Computed values

When the (100) surface of ScBiS$_{3}$ [P2$_{1}$/m, no. 11] (18.3 Å thick film) is calculated with r2SCAN meta-GGA, the surface energy is 0.61 J/m².
We ran SOGGA on the (010) surface of La$_{6}$ZnIn$_{5}$ [Cmmm, no. 65] (16.4 Å thick film) (remark: doubtful: it includes the strain energy of another functional's geometry) and found that its surface energy is 0.89 J/m².
When the (110) surface of Na$_{3}$LiWO$_{5}$ [P$\bar{1}$, no. 2] (8.7 Å thick film) is calculated with HSE06 hybrid DFT, the surface energy is 0.42 J/m².
When the (010) surface of AgCuNiSn [Ama2, no. 40] (4.5 Å thick film) is calculated with HSE06 hybrid DFT (remark: doubtful: it includes the strain energy of another functional's geometry), the surface energy is 0.83 J/m².
We ran PET-OMat-S (machine-learned potential) on the (11-20) surface of Pt3Cu4 [R3m] (6.7 Å film) and found that its surface energy is 1.84 J/m².
When the (110) surface of HfTiMoNi [F-43m] (4.4 Å film) is calculated with mBEEF (remark: doubtful: it includes the strain energy of another functional's geometry), the surface energy is 2.02 J/m².
We ran DFT (PBEsol) on the (010) surface of TiCoAs [Pnma, no. 62] (7.3 Å thick film) and found that its surface energy is 2.41 J/m².
When the (110) surface of Ti$_{2}$TaNb$_{8}$ [C2/m, no. 12] (8.6 Å thick film) is calculated with DFT (PBEsol), the surface energy is 2.54 J/m².